DFT results

| crystal | case | method | shortest bond from adsorbate Rh to surface Rh [Å] | shortest bond from adsorbate C to surface Rh [Å] | longest Rh-C bond length within the adsorbate [Å] | longest C-C bond length within the adsorbate [Å] |
|---|---|---|---|---|---|---|
| Rh(CH2CHCHCH2)Cp adsorbed on Rh(111) precovered with 1.9 (Cp) per nm² | A = 1.57 nm² | rev-vdW-DF2 | 2.52 | 2.11 | 2.24 | 1.50 |